DFT results

S replacing Sc at the coincidence interface between Al<sub>3</sub>Sc(111) and Ti(0001), solute coverage 1 atom per 0.87 nm², 1:4 coincidence cell, 0° rotation, Ti strained -1.6% and -1.6%
functional: GGA-PBEsol
remark: the same calculation in r2SCAN missed its lab check; an idealized interface, with no sites tried inside the Ti; the conductor would break within itself first
free-surface minus interface segregation energy per solute atom (Rice-Wang, negative = embrittling), with the solute on the Al<sub>3</sub>Sc fracture surface: 0.81 eV